Computed values

We ran rev-vdW-DF2 on the reaction Ti(N(CH3)2)3(Cp)* → Ti(N(CH3)2)2(Cp)* + N(CH3)2* on Si-terminated TiSi(210) (axes b < c < a) and found that its Ti-N bond length in the transition state (breaking bond) is 3.21 Å, its ν_imag of the transition state (magnitude, slab frozen) is 44 1/cm, its net adsorbate charge at the transition state from Bader analysis is -0.07 e and its zero-point energy contribution to the forward activation barrier is 0.04 eV.